First-principles data

DFT (r2SCAN) run on CaLa6Co2 [Immm] finished: net spin moment = 0.00 μB/atom
DFT (r2SCAN) run on triclinic Ac2CrTeO8 [P-1] finished: net spin moment = 0.00 μB/atom